Computed values

Formula & Space group & System & Method & Remark & Result \\
\hline
amorphous InGaZnO4 of low density (5.53 g/cm³) & - & O atom (bonded to 1 Ga and 2 Zn; 2.60 Å from the defect) at interstitial H (charge +1; as a hydroxyl; nearest metals Zn at 2.6 Å, In at 2.7 Å, In at 2.8 Å, Ga at 3.2 Å and Ga at 3.2 Å) & LAK on r2SCAN geometries & such values missed their lab check; a learned potential made the glass; includes a lasting rearrangement of the glass & quadrupole coupling C_Q of ¹⁷O 4.32 MHz \\
random diamond-cubic Ge0.75Sn0.25 alloy & - & - & DFT (r2SCAN) & - & mean Bader charge of Ge -0.08 e; mean Bader charge of Sn 0.25 e \\
CoNb₄P & P4/mcc & r2SCAN-relaxed structure & HSE06 + Boltzmann transport with a constant mean free path & not checked against measurements & transverse orbital magnetoresistance Δρ/ρ (averaged over three axes, with field times mean free path at 100 T nm) 5.5 %; transverse orbital magnetoresistance Δρ/ρ (averaged over three axes, with field times mean free path at 1000 T nm) 130 %; longitudinal orbital magnetoresistance Δρ/ρ (averaged over three axes, with field times mean free path at 100 T nm) 2.3 %; longitudinal orbital magnetoresistance Δρ/ρ (averaged over three axes, with field times mean free path at 1000 T nm) 26 % \\
β-Si3N4 & P63/m & Zr on Si's site, charge 0, atom: N with 2 Si at 1.68 to 1.69 Å and 1 Zr at 2.00 Å, 2.0 Å from the defect & DFT (r2SCAN) & - & Bader charge of N (ground state) -2.13 e; change in the Bader charge of N (from the perfect crystal) 0.18 e \\
a free-standing (001) film of 6 cation layers cut from brookite (Pbca) TiO2 & - & indexed on a 9.2 × 5.4 × 5.1 Å cell, with 5 H2O taken up on each face per 50 Å² cell & r2SCAN+rVV10 & not checked against measurements; some molecules are loosely bound and turn easily; sensitive to the arrangement of H & mean bond length of O bound to 2 cations (at the face with the lower vacuum level) 1.84 Å; mean Bader charge of O bound to 2 cations (at the face with the lower vacuum level) -1.09 e; mean bond length of O bound to 3 cations (at the face with the lower vacuum level) 1.96 Å; mean Bader charge of O bound to 3 cations (at the face with the lower vacuum level) -1.18 e; mean bond length of OH bound to 1 cation (at the face with the lower vacuum level) 1.93 Å; mean Bader charge of OH bound to 1 cation (at the face with the lower vacuum level) -0.62 e \\
amorphous multicomponent oxide with In, Ga and Zn cations in a mole ratio of 2:2:1 & - & nearest metal to an H on metal at interstitial H (charge -1) & LAK ΔSCF on r2SCAN geometries & not checked against measurements; a learned potential made the glass; without the cell's charged background, about 0.2 eV higher per unit of positive charge; some sites include a lasting rearrangement of the glass; most sites probably have a lower form & core-level Zn 2p binding-energy shift (relative to its element's mean in the defect-free film, lowest of 7 sites where that is Zn) -0.37 eV; core-level Zn 2p binding-energy shift (relative to its element's mean in the defect-free film, highest of 7 sites where that is Zn) 0.68 eV \\
N-site I substitutional in a freestanding hexagonal BN sheet & - & - & hybrid DFT (HSE06) & such values missed their lab check & transition level above valence band (+2/+1) -0.55 eV; transition level relative to the vacuum level (+2/+1) -7.11 eV; transition level above valence band (+1/0) 0.22 eV; transition level relative to the vacuum level (+1/0) -6.35 eV; transition level above valence band (0/-1) 5.23 eV; transition level relative to the vacuum level (0/-1) -1.34 eV \\
amorphous multicomponent oxide with In, Ga and Zn cations in a mole ratio of 1:2:1 & - & Ga atom (bonded to 4 O; 3.48 Å from the defect) at an O vacancy holding two H (charge 0; as two H on metals; the missing O was bonded to 1 In, 2 Ga and 1 Zn; nearest metals Zn at 1.9 Å, Ga at 2.0 Å, In at 2.2 Å, Ga at 3.0 Å and Ga at 3.2 Å) & HSE06 on r2SCAN geometries & such values missed their lab check; a learned potential made the glass; includes a lasting rearrangement of the glass & quadrupole coupling C_Q of ⁷¹Ga 23.4 MHz \\
0°-aligned WS₂/WS₂ bilayer with both layers on AbA sites & - & 0.5 GPa pressure applied perpendicular to the layers, first letter is the lowest site, anion sites in capitals & r2SCAN+rVV10 & not checked against measurements & energy (enthalpy) relative to AbA BcB stacking 81.31 meV per unit cell; interlayer spacing between the facing atomic planes 3.634 Å \\
pristine Mo(110) compared with an amorphous Si₃N₄ surface carrying 4.3 NH₂ and 4.3 NH groups per nm² & - & initial uptake of MoCl5 after the inhibitor pivalic acid (100 Pa; a layer with a one-molecule gap in each cell wherever it stays), under 10 Pa of precursor & transition-state theory on optB88-vdW//r2SCAN+rVV10 (no better than guessing on published processes) & r2SCAN+rVV10 missed its lab check on sticking probabilities; first steps on ideal surfaces, not a film's selectivity; one patch of a glass that a learned potential made; the slab has a lower form; this approach missed its lab check on selectivity; uptake on Si3N4 is rough & log10 of the uptake rate on Mo(110) over that on Si3N4 (250 °C) 0.7 \\
ring opening of adsorbed cyclo[C(CH)CHCHCHCH] to adsorbed CHCHCHCHCCH on the Si-terminated (011) surface of PtSi (lattice parameters b < a < c) & - & - & harmonic transition-state theory on rev-vdW-DF2 & this method missed its lab check on barriers & log10 of the forward rate constant in s⁻¹ (200 °C) -3.8; log10 of the forward rate constant in s⁻¹ (300 °C) -0.7; log10 of the forward rate constant in s⁻¹ (400 °C) 1.5; log10 of the backward rate constant in s⁻¹ (300 °C) 2.4 \\
B substituting for Si at the (114)[1-10] symmetric tilt grain boundary in C11b WSi2 & - & one solute atom per 0.82 nm² & DFT-PBEsol & not checked against measurements & Rice-Wang change in the work of separation per solute atom (negative if embrittling) (solute at its most stable site on either fracture surface) 0.29 eV \\
amorphous SiOCN with 11% H (modelled as Si40O40N18C10H14) & - & reaction Si-N + NH3 → Si-NH2 + H-N of one molecule with one Si-N bond, at one 1.77 Å bond picked as typical, with the attacked Si bonded to 1 O, 2 N and 1 C, and the leaving N to 3 Si at angles of 107° and 122° to the bond, before the molecule comes & r2SCAN+rVV10 & the glass is a bond-switching model & Bader charge of the attacked Si 3.03 e; Bader charge of the leaving N -2.31 e \\
[Ga(NO₂)(H₂O)₅]²⁺ in aqueous solution & - & octahedral, singlet, ligand bound by 1 O; ligand, in any protonation state: nitrite & ωB97M-V/SMD//B3LYP-D4 with 12 explicit outer waters & - & total intrinsic atomic orbital charge on the outer waters 0.81 e \\
CF₄ on unpassivated, bare Ta(110) & - & coverage 0.81 × 10¹⁴ cm⁻², molecular state & vdW-DF2 & the same calculation in r2SCAN+rVV10 missed its lab check; the program warned about an electronic state & adsorption energy (negative if bound) -0.14 eV \\
α-quartz SiO₂ & P3₂21 & Br_O defect, net magnetization 1 μB (q = 0), 0 μB (q = -1) & DD-r2SCAN & such values missed their lab check & vertical emission energy if radiative (electron capture at charge 0) 0.92 eV; vertical photoionization energy (electron release from charge -1) 5.72 eV; vertical emission energy if radiative (hole capture at charge -1) 4.86 eV; vertical photoionization energy (hole release from charge 0) 9.66 eV \\
freestanding HfO₂ membrane with (111) faces and 5 cation layers, derived from the polar oIII polymorph (Pca2_1) & - & polar along c, each face carrying 4 H₂O per 45 Å² surface cell & r2SCAN on r2SCAN+rVV10 geometries & not checked against measurements; some molecules are loosely bound and turn easily; sensitive to the arrangement of H & vacuum level at the polarization's positive face minus that at its negative face -1.77 eV \\
vacuum-separated Hf₀.₅Zr₀.₅O₂ (001) slab containing 6 cation layers and constructed from the monoclinic structure (space group P21/c) & - & 27 Å² in-plane cell with alternate Hf and Zr layers, 1 O removed and 1 NH substituted at each of the two surfaces & HSE06 on r2SCAN+rVV10 geometries & not checked against measurements & surface energy (mean of both faces, relative to the crystal and free NH3 and H2O at 0 K) 2.17 J/m2; energy relative to the bulk monoclinic (P21/c) phase and free NH3 and H2O at 0 K 601.7 meV per cation; energy of the crystal that it was cut from relative to the bulk monoclinic (P21/c) phase 0.1 meV per cation; energy change from the bare film (per O replaced by NH, taking up NH3 and giving off H2O, negative if favorable) 1.051 eV \\
a Si dangling bond (backed by two Si and one Ge) near the interface of HfO2/SiO2 on Si0.75Ge0.25(001) strained to Si & - & 0.4 Å into the Si0.75Ge0.25 from interface 1, the upper (001) face of Si0.75Ge0.25 against SiO2, total charge 0, reaction: Si• + H2O → Si-OH + H & LC-ωPBE & one path at one site in one model; the released atom ends up bonded, not free; not checked against measurements & energy of the transition state relative to the neutral dangling bond alone and H2O in the gas 1.12 eV \\
gaseous Ir(MeCp)2⁺ & - & cation of: bis(methylcyclopentadienyl)iridium & ωB97M-V//ωB97X-D3(BJ) & - & ground-state spin multiplicity 1 \\
indium gallium oxide (amorphous, 1 In per 5 Ga) & - & O atom (bonded to 3 Ga; 3.28 Å from the defect) at interstitial H (charge -1; as a hydroxyl; nearest metals Ga at 2.6 Å, Ga at 2.6 Å, Ga at 2.7 Å, Ga at 2.8 Å and Ga at 2.8 Å) & DFT (r2SCAN) & such values missed their lab check; a learned potential made the glass; metals trap two of the electrons, and in HSE06 such forms are almost never as stable as charge +1; includes a lasting rearrangement of the glass & quadrupole coupling C_Q of ¹⁷O 4.33 MHz; field-gradient asymmetry η 0.23 \\
unmodified tungsten (110) & - & ordered monolayer of the sulfonic acid C12H26O3S (R-SO3H → RSO3* + ½ H2, R = dodecyl), Γ = 4.72 molecules nm⁻², 1/cell & rev-vdW-DF2 & this kind of calculation missed its lab check; such changes were mostly too negative & change in work function on coating -3.47 eV \\
amorphous In-Ga-Zn oxide (In:Ga:Zn = 2:1:1) & - & O atom (neighbours In at 2.15 Å (which has 5 O), In at 2.17 Å (6 O), In at 2.18 Å (6 O), In at 2.45 Å (6 O)), defect-free, quenched sample 4 & r2SCAN ΔSCF & not checked against measurements; a learned potential made the glass & core-level O 1s binding-energy shift (relative to its element's mean in the defect-free film) -0.56 eV \\
TiO₂ (anatase, 8 f.u.) with 2 of the Ti sites occupied by B and 1 of the O sites vacant & - & most stable configuration found, cell and ions fully relaxed, P1 symmetry, ideal anatase axes (a ≤ b), single-domain response at fixed strain, T = 0 K & DFT (LDA) & the same calculation in r2SCAN+rVV10 missed its lab check; the anatase cell is probably only metastable & permittivity between fields of ±1 MV/cm (along a) 33.2; polarization induced by 1 MV/cm (along a, in the stiffer sense) 2.82 μC/cm²; energy density stored at 1 MV/cm (along a, in the stiffer sense) 1.40 J/cm³; polarization induced by 1 MV/cm (along a, in the softer sense) 2.88 μC/cm²; energy density stored at 1 MV/cm (along a, in the softer sense) 1.43 J/cm³ \\
C & Fd-3m & Cl on C's site, charge +2, 1 unpaired electron & HSE06 (partly with r2SCAN force constants) + T-matrix & not checked against measurements; leaves out scattering by the defect's spin or reorientation; from a small supercell, whose images affect the defect strongly; the force constants are rough & resonant phonon-scattering frequency 7.6 THz \\
Al & Fm-3m & La on Al's site at the top of the slip by 1/6[11-2] on (111) & RPBE on r2SCAN geometries & not checked against measurements & segregation energy (on the site nearest the fault plane, negative if bound) -0.479 eV \\
gas-phase oxidative addition Ru(C2H5)Cp(CO) + HI → RuH(C2H5)CpI(CO) & - & - & transition-state theory with Eckart tunneling on ωB97M-V//ωB97X-D3(BJ) & this method missed its lab check on rates; may be far slower at low pressure & log10 of the reaction probability per collision (100 °C, high-pressure limit) -6.3; log10 of the reaction probability per collision (200 °C, high-pressure limit) -5.7; log10 of the reaction probability per collision (300 °C, high-pressure limit) -5.3; log10 of the reaction probability per collision (400 °C, high-pressure limit) -5.0 \\
InP & - & Pt_In defect, q = -1, n_def = 1 × 10²⁰ cm⁻³, no scattering by free carriers & HSE06 (partly with r2SCAN force constants) + T-matrix and Boltzmann transport & the same calculation in r2SCAN missed its lab check on dopants that give free carriers; the defect's scattering is probably a little low; rough, as its electronic state depends on the k-points; the force constants are rough & lattice thermal conductivity at 300 K (with only the defect's force-constant change) 23.7 W/(m K) \\
loss of Cl⁻ from gaseous SnCl(NH₂)₃⁻ to give Sn(NH₂)₃ & - & - & ωB97M-V//ωB97X-D3(BJ) & not checked against measurements & dissociation energy at 0 K 1.17 eV \\
the reaction CH3CH2CH3* → CH3CH2CH2* + H* on Si-terminated C49-TiSi2(021) (axes a < c < b) & - & - & r2SCAN+rVV10//rev-vdW-DF2 & the same calculation in rev-vdW-DF2 missed its lab check & activation barrier from the adsorbed reactant 1.49 eV; energy of the transition state relative to the gas-phase reactant 1.21 eV \\
gaseous carbonyl fluoride (COF2) & - & F atom (bonded to C; one of 2 alike), isolated molecule & r2SCAN ΔSCF on r2SCAN+rVV10 geometries & - & core-level F 1s binding energy (from the vacuum level, calibrated to one measured line) 695.54 eV; core-level F 1s binding-energy shift (relative to F bonded to H in gaseous HF) 1.23 eV; initial-state part of the F 1s shift (relative to F bonded to H in gaseous HF) 2.36 eV; final-state (screening) part of the F 1s shift (relative to F bonded to H in gaseous HF) -1.13 eV \\
a free-standing (110) film of 7 cation layers cut from rock salt (Fm-3m) GaN & - & bare & r2SCAN+rVV10 & not checked against measurements & energy of the crystal that it was cut from relative to the bulk wurtzite (P63mc) phase 867.8 meV per cation \\